Calculated properties

Compound & Symmetry & Case & Method & Remark & γ$_{surf}$ [J/m^2] \\
\hline
MoNi$_{2}$Cu (110) & P4/mmm & film 7.3 angstroms in thickness & DFT-LDA & doubtful: it includes the strain energy of another functional's geometry & 2.83 \\